Within DFT-r2SCAN, LiCr<sub>5</sub>Se<sub>8</sub> (C2/m, No. 12) is found to have a magnetic moment per atom of 1.1 μ_B/atom.